Computed values

According to hybrid DFT (HSE06), the H–vacancy complex (H_i–V_N) in h-BN (at the measured lattice, charge -1, spin 1/2, about Cs symmetry, nucleus: B with 3 N at 1.44 to 1.47 Å, 2.67 Å from the atom with the most spin, mean of 2 alike) (remark: in a test radical the isotropic part was over 25% off the all-electron value) has a smallest-magnitude principal value of the ¹¹B hyperfine tensor of 0.28 MHz, an intermediate-magnitude principal value of the ¹¹B hyperfine tensor of 1.52 MHz, a boron-11 HFC principal value (largest in magnitude) of 3.43 MHz and a core spin-polarisation contribution to the ¹¹B Fermi contact term of -1.60 MHz. According to hybrid DFT (HSE06), the B–Au complex (BSi–AuSi) in Si-I (charge +1, spin 1/2, about C3v symmetry, nucleus: B with 3 Si at 2.06 Å and 1 Au at 2.23 Å, part of the defect and with the most spin) (remark: sensitive to the k-mesh; in a test radical the isotropic part was over 25% off the all-electron value) has a smallest-magnitude principal value of the ¹¹B hyperfine tensor of 6.45 MHz, an intermediate-magnitude principal value of the ¹¹B hyperfine tensor of 6.45 MHz, a boron-11 HFC principal value (largest in magnitude) of 59.0 MHz and a core spin-polarisation contribution to the ¹¹B Fermi contact term of -24.5 MHz. At the hybrid DFT (HSE06) level, the B–B complex (BSi–BC) in 4H-SiC (space group No. 186) (4H polytype, charge -1, spin 1/2, on the hexagonal site of Si and the quasi-cubic site of C, about Cs symmetry, nucleus: B with 3 Si at 1.93 to 1.94 Å and 1 B at 2.05 Å, part of the defect and with the most spin) (remark: in a test radical the isotropic part was over 25% off the all-electron value) shows a smallest-magnitude principal value of the ¹¹B hyperfine tensor of 26.4 MHz, an intermediate-magnitude principal value of the ¹¹B hyperfine tensor of 26.5 MHz, a boron-11 HFC principal value (largest in magnitude) of 102 MHz and a core spin-polarisation contribution to the ¹¹B Fermi contact term of -30.6 MHz. According to hybrid DFT (HSE06), the H–B complex (H_i–B_Si) in sinoite (Si2N2O) (charge -1, spin 1/2, about C1 symmetry, nucleus: B with 1 O at 1.48 Å and 3 N at 1.59 to 1.61 Å, part of the defect, 2.97 Å from the atom with the most spin) (remark: this charge is never the stable one; in a test radical the isotropic part was over 25% off the all-electron value) has a smallest-magnitude principal value of the ¹¹B hyperfine tensor of -1.06 MHz, an intermediate-magnitude principal value of the ¹¹B hyperfine tensor of 1.30 MHz, a boron-11 HFC principal value (largest in magnitude) of -1.47 MHz and a core spin-polarisation contribution to the ¹¹B Fermi contact term of 0.03 MHz.